Calculated properties

## Lu2Sn2O7 [Fd-3m]
r²SCAN+U results
net moment: 0.0 μB/atom

## Ca$_2$EuB$_2$O$_6$ [C2/c, No. 15]
r²SCAN results
remark: the magnetic order is undecided
net moment: 0.6 μB/atom

## Nb$_3$TlO$_8$ [Cmm2, No. 35]
r²SCAN results
net moment: 0.0 μB/atom

## NiCs$_2$SiTe$_4$ [C2/c, No. 15]
r²SCAN+rVV10 results
net moment: 0.0 μB/atom

## Ti$_2$HfBa$_3$O$_9$ [P$\bar{3}$m1, No. 164]
r²SCAN results
net moment: 0.0 μB/atom

## RhScBa$_3$AsO$_4$ [P4/nmm, No. 129]
r²SCAN+rVV10 results
net moment: 0.0 μB/atom

## GaEu$_3$O [I4/mcm, No. 140]
r²SCAN results
net moment: 0.0 μB/atom

## PN$_2$H [P2$_1$2$_1$2$_1$, No. 19]
r²SCAN results
net moment: 0.0 μB/atom

## KSc4Zr3N8 [R-3m]
r²SCAN results
net moment: 0.0 μB/atom

## ScKSeS [R3m, No. 160]
HSE06+D3 results
net moment: 0.0 μB/atom

## Y3TaN4 [C2/m]
r²SCAN results
net moment: 0.0 μB/atom

## Fe$_2$La$_3$Sb$_6$ [P2$_1$/m, No. 11]
r²SCAN results
net moment: 0.0 μB/atom

## Cr$_4$C$_3$ [C2/m, No. 12]
GGA-PBEsol results
net moment: 0.0 μB/atom

## ordered SnSe$_{0.5}$S$_{0.5}$ [Pmc2$_1$, No. 26]
r²SCAN+rVV10 results
net moment: 0.0 μB/atom

## ScVGe [P4/nmm]
r²SCAN results
remark: the magnetic order is undecided
net moment: 0.2 μB/atom

## TiSr$_3$Ge$_2$O$_9$ [P$\bar{3}$m1, No. 164]
HSE06 results
net moment: 0.0 μB/atom

## HgPt$_6$Pd$_2$BaSi$_8$ [P1, No. 1]
GGA-PBEsol results
net moment: 0.0 μB/atom

## GaNi$_{14}$Sb [P4/mmm, No. 123]
r²SCAN results
remark: the magnetic order is undecided
net moment: 0.5 μB/atom

## CoCaN [P4$_2$/mmc, No. 131]
r²SCAN results
net moment: 0.0 μB/atom

## ReTa$_{11}$Lu$_4$O$_{36}$ [P1, No. 1]
r²SCANh results
remark: the magnetic order is undecided
net moment: 0.0 μB/atom

## HgAg$_2$SiSe$_2$S$_2$ [C2, No. 5]
r²SCAN results
net moment: 0.0 μB/atom

## AlScSe₃ [Pnma, #62]
r²SCAN results
net moment: 0.0 μB/atom

## CdTe [Pnnm]
r²SCAN+rVV10 results
net moment: 0.0 μB/atom

## PbPd$_3$Mn$_2$ [Pmmm, No. 47]
r²SCAN results
net moment: 0.0 μB/atom